First-principles data

ordered In₀.₇₅Al₀.₂₅As (P4̄3m), C interstitial defect, atomically ordered alloy by DD-RSH-CAM => nearest-neighbour distance d_NN of C (neighbour: As), charge +2 1.88 Å, nearest-neighbour distance d_NN of C (neighbour: As), charge 0 1.84 Å
CuAu-ordered GaAlAs2 (P-4m2), interstitial C, an ordered alloy by HSE06 hybrid DFT => nearest-neighbour distance d_NN of C (neighbour: As), charge +1 1.79 Å, nearest-neighbour distance d_NN of C (neighbour: As), charge 0 1.85 Å, nearest-neighbour distance d_NN of C (neighbour: As), charge -1 1.95 Å, nearest-neighbour distance d_NN of C (neighbour: Ga), charge -2 1.95 Å
c-boron arsenide, C substitutional on B by HSE06 hybrid DFT => nearest-neighbour distance d_NN of C (neighbour: As), charge 0 2.05 Å, distance of the C atom from the lattice site, charge 0 0.00 Å
alpha-arsenic telluride, C interstitial defect by DD-RSH-CAM => nearest-neighbour distance d_NN of C (neighbour: As), charge +4 1.95 Å, nearest-neighbour distance d_NN of C (neighbour: As), charge +2 1.92 Å, nearest-neighbour distance d_NN of C (neighbour: As), charge +1 1.90 Å, nearest-neighbour distance d_NN of C (neighbour: As), charge 0 2.05 Å
gallium arsenide, C interstitial defect by r2SCAN meta-GGA => nearest-neighbour distance d_NN of C (neighbour: As), charge +1 1.90 Å, nearest-neighbour distance d_NN of C (neighbour: As), charge -1 1.88 Å
zinc-blende InAs (F-43m), C on In's site by HSE06 hybrid DFT (remark: this charge state isn't settled) => nearest-neighbour distance d_NN of C (neighbour: As), charge +1 2.11 Å, distance of the C atom from the lattice site, charge +1 0.04 Å